Simulation summary

rutile tin(IV) oxide [P42/mnm] | r2SCAN+rVV10 (remark: or more) | interband spacing to the next-higher band at the electron band edge: 5.00 eV